Task: estimate the r2SCAN meta-GGA result for a Zn atom (bonded to 4 O; 3.36 Å from the defect) at interstitial H (charge +1; as a hydroxyl; nearest metals Zn at 2.3 Å, Ga at 2.4 Å, Zn at 2.6 Å, Zn at 2.8 Å and Ga at 3.1 Å) in amorphous Ga-Zn oxide (Ga:Zn = 2:1) (remark: such values missed their lab check; a learned potential made the glass).
Answer: nuclear quadrupole coupling constant C_Q of ⁶⁷Zn -22.6 MHz and electric-field-gradient (EFG) asymmetry η 0.35

Q: What does HSE06+rVV10 on r2SCAN+rVV10 geometries give for one palladium atom on free-standing monolayer 1H-MoTe2 with one molybdenum vacancy (remark: the same calculation in r2SCAN+rVV10 missed its lab check)?
A: The E_ads at the most favorable site, referenced to the isolated atom, positive for binding is 6.06 eV, the penetration transition-state energy vs. free atom is -3.02 eV, the energy of the most strongly bound site measured from the adatom state on the pristine sheet is -3.55 eV and the energy of the penetration transition state referenced to the adatom on the pristine sheet is -0.51 eV.

Task: estimate the DFT (PBEsol) result for the asymmetric 33.6° grain boundary (-2 -13 5)/(-3 -3 2) (Σ33) in CsCl-type OsAl (remark: not checked against measurements).
Answer: specific grain boundary energy 1.57 J/m²

Task: estimate the PBE0-D3(BJ)//ωB97X-D3(BJ) result for the gas-phase dissociation GeMe2Et → GeMeEt + CH3 (remark: not checked against measurements).
Answer: bond strength (BDE, 0 K) 2.13 eV

Q: What does HSE06-D3//r2SCAN+rVV10 give for SnCl4 on an a-SiO2 surface with an OH density of 4.1 nm⁻² (molecular adsorption, coverage 0.69 nm⁻²) (remark: the same calculation in r2SCAN+rVV10 missed its lab check; one small patch, and a learned potential made the glass; the surface is metastable, as it has a lower form)?
A: The adsorption energy, defined as E(adsorbate/surface) − E(surface) − E(free adsorbate) is -0.83 eV.

Q: What does optB88-vdW//rev-vdW-DF2 give for CH3C(CH3)NH adsorbate on TaSi2(10-12), Si-terminated (remark: the same calculation in rev-vdW-DF2 missed its lab check on binding energies)?
A: The harmonic Gibbs free energy of adsorption at 10 Pa and 200 °C is -0.32 eV, the harmonic Gibbs free energy of adsorption at 10 Pa and 300 °C is -0.02 eV and the harmonic Gibbs free energy of adsorption at 10 Pa and 400 °C is 0.27 eV.

Task: estimate the HSE06 hybrid DFT result for interstitial O in monoclinic ZrO2 (space group P21/c) (charge +1, spin 1/2, about C1 symmetry, nucleus: Zr with 8 O at 2.10 to 2.30 Å, 2.19 Å from the atom with the most spin) (remark: this charge is never the stable one; the isotropic part is numerically unsure by about 3 MHz; the isotropic part lacks core polarization).
Answer: isotropic component of the ⁹¹Zr hyperfine tensor 9.19 MHz

Q: What does CCSD(T)//ωB97X-D3(BJ) give for the gas-phase dissociation MoEtCl → MoEt + Cl (remark: not checked against measurements)?
A: The bond strength (BDE, 0 K) is 4.43 eV.

Q: What does LAK on r2SCAN geometries give for an O atom (bonded to 2 In and 1 Zn; to 3 In and 1 Zn without the defect; 2.42 Å from the defect) at an O vacancy (charge 0; the missing O was bonded to 4 In; nearest metals In at 1.9 Å, In at 2.2 Å, In at 2.6 Å, In at 2.7 Å and Zn at 3.2 Å) in amorphous In-Ga-Zn oxide (In:Ga:Zn = 2:1:1) (remark: such values missed their lab check; a learned potential made the glass)?
A: The oxygen-17 quadrupolar coupling C_Q is 3.48 MHz.

Q: What does RPBE ΔSCF on r2SCAN+rVV10 geometries give for a C atom (bonded to 3 H and Si; one of 3 alike) of gaseous aminotrimethylsilane (SiMe3(NH2)) (isolated molecular species)?
A: The C 1s core ionization energy (vacuum-level reference, calibrated using one measured peak) is 289.73 eV and the EB(C 1s) − EB(C 1s of C bonded to 4 H in gas-phase CH4) is -1.11 eV.

Q: What does HSE06 hybrid DFT give for As_Ti in tetragonal lead titanate (atoms exchanged with reservoirs of the pure elements) (remark: a hybrid suits this metal reservoir poorly; not checked against measurements)?
A: The formation energy with the Fermi level at midgap is 6.70 eV, the most stable charge state with the Fermi level at midgap is 1 e, the formation energy at the VBM for charge state +1 is 5.13 eV and the formation energy at the VBM for charge state -1 is 8.85 eV.

Task: estimate the transition-state theory on optB88-vdW//r2SCAN+rVV10 (no better than guessing on published processes) result for the initial uptake of MoCl5 after the inhibitor 3-hexyne (100 Pa; a full layer wherever it stays) on clean W(110) vs. a-Si3N4 bearing 4.3 NH2/nm² and 4.3 NH/nm² (P_prec = 10 Pa) (remark: r2SCAN+rVV10 missed its lab check on sticking probabilities; first steps on ideal surfaces, not a film's selectivity; one patch of a glass that a learned potential made; the limits are for a further step that takes 1 s or no time; the slab has a lower form; this approach missed its lab check on selectivity; uptake on Si3N4 may be too high; uptake on W(110) is rough).
Answer: lower bound on log10(r_uptake on W(110) / r_uptake on Si3N4) at 250 °C -21.6, lower bound on log10(r_uptake on W(110) / r_uptake on Si3N4) at 400 °C -20.7, lower bound on log10(r_uptake on W(110) / r_uptake on Si3N4) at 550 °C -19.7, upper limit of the common logarithm of the uptake rate on W(110) divided by that on Si3N4, 250 °C 0.0, upper limit of the common logarithm of the uptake rate on W(110) divided by that on Si3N4, 400 °C -9.2 and upper limit of the common logarithm of the uptake rate on W(110) divided by that on Si3N4, 550 °C -7.9

Q: What does optB88-vdW//rev-vdW-DF2 give for the bond-breaking step that turns adsorbed SiCl3CH2CHCH2 into adsorbed SiCl2CH2CHCH2 plus chlorine adatom on Ni/Si-terminated NiSi(111) (remark: the same calculation in rev-vdW-DF2 missed its lab check)?
A: The transition-state energy relative to the adsorbed reactant is 0.83 eV and the Ea,app (from the gas-phase reactant) is -1.04 eV.

Task: estimate the RPBE on r2SCAN+rVV10 geometries result for one Sb atom adsorbed on free-standing monolayer h-BN with a six-atom (one-ring) hole whose 6 rim atoms are each capped by one H (remark: the same calculation in r2SCAN+rVV10 missed its lab check; a lower state that displaces an atom of the sheet isn't counted).
Answer: E_ads at the most favorable site, referenced to the isolated atom, positive for binding -0.11 eV and energy of the most strongly bound site measured from the adatom state on the pristine sheet 0.00 eV

Task: estimate the r2SCAN meta-GGA result for an O atom (bonded to 1 Ga and 2 Zn; 3.29 Å from the defect) at an O vacancy holding one H (charge +1; as H on metal; the missing O was bonded to 4 Zn; nearest metals Zn at 1.9 Å, Zn at 2.1 Å, Zn at 2.4 Å, Zn at 2.8 Å and Zn at 2.9 Å) in amorphous In-Ga-Zn-O (In:Ga:Zn = 1:1:4) (remark: such values missed their lab check; a learned potential made the glass).
Answer: oxygen-17 quadrupolar coupling C_Q -3.76 MHz and electric-field-gradient (EFG) asymmetry η 0.52

Task: estimate the transition-state theory on rev-vdW-DF2//r2SCAN+rVV10 result for the reaction C3H9Si* + H2O → C3H10OSi + H* at a full inhibitor layer of (dimethylamino)trimethylsilane (bound by SiMe3(NMe2) + H* → SiC3H9* + C2H7N; 2.7 per nm²) on amorphous Al2O3 with 7.2 OH per nm² (1.11 nm² cell, gas at 10 Pa) (remark: r2SCAN+rVV10 missed its lab check on layers' densities and losses; a higher saddle may lie on the way; a lower path may exist; one patch of a glass that a learned potential made; the slab has a lower form; with estimated vibrations).
Answer: log10 of net reaction events per site per second at 150 °C, disregarding competing reactions -10.7, log10 of net reaction events per site per second at 250 °C, disregarding competing reactions -8.5, log10 of net reaction events per site per second at 350 °C, disregarding competing reactions -7.1 and log10 of net reaction events per site per second at 450 °C, disregarding competing reactions -6.0

Task: estimate the r2SCAN meta-GGA result for the (1 0 11)[010] symmetric tilt grain boundary in C11b WSi2 (remark: not checked against measurements).
Answer: specific grain boundary energy 2.337 J/m² and interface excess volume per area 0.35 Å

Task: estimate the harmonic transition-state theory on rev-vdW-DF2 result for the reaction TiCpCl3* → Ti(cyclo[CCHCHCHCH])Cl3* + H* on Al-terminated Al3Ti(110) (remark: this method missed its lab check on barriers).
Answer: base-10 logarithm of the forward reaction rate constant in s⁻¹ at 200 °C 3.7, base-10 logarithm of the forward reaction rate constant in s⁻¹ at 300 °C 5.2, base-10 logarithm of the forward reaction rate constant in s⁻¹ at 400 °C 6.3, log10 of the site-normalized backward rate constant in s⁻¹ at unit coverages, 300 °C 1.3 and log₁₀ of the surface reaction probability per collision from the gas phase at 300 °C -3.9

Q: What does r2SCAN+rVV10//rev-vdW-DF2 give for the surface reaction Ta(NH)F2* → TaF2* + NH* on the N termination of ε-phase TaN(10-11) (remark: this method puts whole depositions too far uphill)?
A: The reaction energy with each species adsorbed separately is 0.20 eV.

Q: What does PBEsol ΔSCF on r2SCAN+rVV10 geometries give for a Cl atom (in BCl2; bonded to B) of reacted BCl3 (split into BCl2 (on N and Si) and Cl (on Si)) on bare β-Si3N4(0001) (coverage 0.67 per nm²) (remark: its lab check passed, but had no case like this; the surface is metastable, as it has a lower form; other products may be lower)?
A: The Cl 2p3/2 XPS peak position on a binding-energy scale zeroed at the adsorbate-free surface's vacuum level and calibrated with one measured line is 206.26 eV.

Q: What does ωB97X-D3(BJ) give for the gas-phase ligand exchange Ga(C2H5)3 + AlH3 → GaH(C2H5)2 + AlH2(C2H5)?
A: The r(Ga–C) of the reacting bond in the first reactant is 1.98 Å, the Mayer bond order (MBO) of the reactive Ga–C bond in the first reactant is 1.01, the q(Ga) (Hirshfeld, reactant 1) is 0.50 e, the r(Al-H) for the reacting bond of reactant 2 is 1.59 Å, the Mayer bond order of the reacting Al-H bond in the second reactant is 0.95 and the Hirshfeld partial charge on the Al atom of the second reactant is 0.49 e.

Q: What does r2SCAN meta-GGA give for Li_i–Va_Si in diamond cubic silicon (overall spin moment 2 μB when the defect charge is -1, 1 μB when it is -2) (remark: the spin is unsure; one charge would lose its carrier to a band)?
A: The mass-weighted displacement ΔQ between charge states -1 and -2 is 1.53 amu^½ Å and the max. atomic displacement, -1/-2 is 0.18 Å.

Task: estimate the r2SCAN+rVV10 result for the etch step CHF3(g) → CHF2 (on 1 O and 1 Ti) + F (on 1 Ti) (CHF3 breaking its C-F bond) on clean anatase TiO2(101) (1.16 nm² surface cell).
Answer: F-C separation at the saddle point (bond broken in the reaction) 2.11 Å and minimum possible magnitude of the TS imaginary frequency 321 cm-1

Q: What does PBEsol on rescaled r2SCAN geometries give for an isolated 3.07 nm thick (111) slab of CoSi2 (cobalt disilicide) (space group Fm-3m) (atomic layers: 30, termination: Si on Co (both surfaces), as-cut outer layer spacing: 0.77 Å, adsorbate: O (ordered, top surface), coverage: 8.2 atoms/nm², temperature: 300 K, current direction: [10-1]) (remark: not checked against measurements)?
A: The ballistic conductance normalised to width is 29.5 G₀/nm, the ballistic electrical conductance divided by cross-section area is 0.746 ×10¹⁵ S/m², the ballistic conductance per unit area relative to bulk is 0.928, the conductivity ratio σ/σ_bulk assuming equal, constant relaxation times is 0.723 and the fraction of the adsorbate-free film's ballistic conductance along the same lattice direction is 0.986.